First-principles data

Formula	Symmetry	Theory	Remark	Energy of CH4's fragments side by side in r2SCAN [eV]
Sc<sub>4</sub>Ir<sub>7</sub>As<sub>6</sub>(111) surface	Im-3m	r2SCAN	on (111), C next to Sc, H to Ir	0.23